DFT results

crystal	symmetry	case	functional	remark	result
gaseous SnCp	-	name: (cyclopentadienyl)tin	ωB97M-V//ωB97X-D3(BJ)	-	change in the cation's energy on relaxing from the neutral's geometry -0.80 eV; change in the anion's energy on relaxing from the neutral's geometry (the anion is rearranged) -0.43 eV
amorphous InGaZnO4	-	O atom (bonded to 2 In, 1 Ga and 1 Zn; 2.79 Å from the defect) at an O vacancy holding one H (charge -1; as H on metal; the missing O was bonded to 1 In, 2 Ga and 1 Zn; nearest metals Ga at 1.8 Å, Ga at 2.1 Å, In at 2.3 Å, Zn at 2.4 Å and In at 3.7 Å)	r²SCAN	such values missed their lab check; a learned potential made the glass; metals trap two of the electrons, and in HSE06 such forms are almost never as stable as charge +1	quadrupole coupling C_Q of ¹⁷O 2.62 MHz; field-gradient asymmetry η 0.27
SrGaSn	P63/mmc	r2SCAN-relaxed structure	LAK + Boltzmann transport with a constant mean free path	the same calculation in r2SCAN missed its lab check; so anisotropic that a polycrystal's value can lie far from the mean	ordinary weak-field Hall coefficient at 295 K (negative if electron-like) (field along a) -31.2 ×10⁻¹⁰ m³/C; ordinary weak-field Hall coefficient at 295 K (negative if electron-like) (field along c) -3.10 ×10⁻¹⁰ m³/C; ordinary weak-field Hall coefficient at 295 K (negative if electron-like) (averaged over directions) -21.8 ×10⁻¹⁰ m³/C
m-HfO2	-	Ni at an interstitial site, charge state +2	r²SCAN	such values missed their lab check	initial-state O 1s binding-energy shift from the perfect crystal (mean over 4 atoms 1.9 Å from the defect's centre) 1.35 eV; initial-state O 1s binding-energy shift from the perfect crystal (mean over 2 atoms 2.7 Å from the defect's centre) 0.41 eV; initial-state O 1s binding-energy shift from the perfect crystal (mean over 2 atoms 3.1 Å from the defect's centre) 0.49 eV; initial-state O 1s binding-energy shift from the perfect crystal (one atom 3.4 Å from the defect's centre) 0.41 eV; initial-state O 1s binding-energy shift from the perfect crystal (mean over 2 atoms 4.1 Å from the defect's centre) 0.58 eV
two-atom system of uncharged Xe and Re in free space	-	lowest unrestricted SCF solution located	scalar-relativistic MP2	unlike r2SCAN's	net number of unpaired spins (1.2 Å apart) 1; net number of unpaired spins (1.4 Å apart) 1
reaction Ir(C2H4)2(acac)* + O* → Ir(C2H4)2* + CH3C(O)2CHC(CH3)O* on Ir(211)	-	acac: acetylacetonate	rev-vdW-DF2	this method puts whole depositions too far uphill	reaction energy (each species adsorbed separately) -1.04 eV
gaseous c-C2H4O	-	name: ethylene oxide	ωB97M-V without VV10//ωB97X-D3(BJ)	-	dipole moment 1.89 D; mean static electronic polarizability 4.25 Å³
Si-substituted wurtzite AlN (cation-site fraction 6.25%) with compensating cation vacancies (cation-site fraction 2.08%)	-	(0001) epitaxial film, -3% biaxial strain, alloy modeled by one Al44Si3N48 SQS	r²SCAN	not checked against measurements	longitudinal sound speed along c at open circuit 11.76 km/s
process TaCl2I(g) + e⁻ → TaClI(g) + Cl⁺(g) + 2e⁻	-	-	CCSD(T)//ωB97X-D3(BJ)	not checked against measurements; a ground state's spin is unsure	thermochemical threshold energy at 0 K 17.63 eV
single-layer MoS2	-	one impact of a neutral 50 eV Ar atom, incident along the normal, aimed at a point 0.1 Å from the highest atom, which is S, on a line that passes 0.10 Å from S at the top and 1.73 Å from Mo 1.6 Å below the top, slab at 0 K, at the moment of the greatest force on the projectile	PBEsol on r2SCAN geometries	not checked against measurements; one trajectory, not a mean	potential energy (relative to the slab at rest and the projectile far away) 22.68 eV
single Ag atom inserted into the a-Si:H network at 10 at.% H	-	total charge +1, sample mean over the set of cells	HSE06 on r2SCAN geometries	not checked against measurements; a learned potential made the glass	barrier to migrate 10 Å from its lowest site 1.17 eV
initially pristine α-quartz SiO2(0001) siloxane surface in which 1.4 oxygen atoms per nm² have each been exchanged for 2 F	-	cell area 1.44 nm²	r2SCAN+rVV10	from a provisional projection	mean F-Si ICOHP (added F bonded to 1 Si) -9.15 eV; mean F-Si bond order ICOBI (added F bonded to 1 Si) 0.68
alpha-Al2O3	R-3c	C on O's site, charge +1, spin 1/2, about C1 symmetry, nucleus: O with 4 Al at 1.84 to 2.17 Å, 2.51 Å from the atom with the most spin	PBEsol on HSE06 geometries	this charge is never the stable one	isotropic ¹⁷O hyperfine coupling a -25.6 MHz; axial ¹⁷O hyperfine coupling b (A∥ = a + 2b) -10.2 MHz; quadrupole coupling eQVzz/h of ¹⁷O 2.03 MHz; net spin on the atom (in its Voronoi cell) 0.065 electrons
the reaction CCHCHCCCHO* + O* → CCHCHCCCO* + OH* on Rh(211)	-	-	r2SCAN+rVV10//rev-vdW-DF2	not checked against measurements; the slab's lower magnetic state isn't used	reaction energy (each species adsorbed separately) -0.21 eV
AlN(0001), with NH2 on three in four of the top Al atoms and NH3 on the rest, carrying the product of Mo(CO)6 → Mo(CO)5* + CO	-	reaction Mo(CO)5* + H2 → Mo(CO)4(H2)* + CO, 1.00 nm² periodic slab, gas held at 10 Pa	transition-state theory on r2SCAN+rVV10	not checked against measurements; a lower path may exist; the ligand could probably leave far faster unaided; the polar slab has an unscreened field; the saddle may be that of another motion	log10 of the prefactor of the reaction from the adsorbed state in s⁻¹ (250 °C) 14.3; log10 of the rate constant of the reaction from the adsorbed state in s⁻¹ (250 °C) 0.3
amorphous Ta2O5 with 4.7 OH/nm²	-	bis(2,4-dimethylpentadienyl)ruthenium adsorbed, supercell area of 1.27 nm²	optB88-vdW//r2SCAN+rVV10	not checked against measurements; one patch of a glass that a learned potential made; the slab has a lower form	molecular adsorption energy (negative if bound) -1.50 eV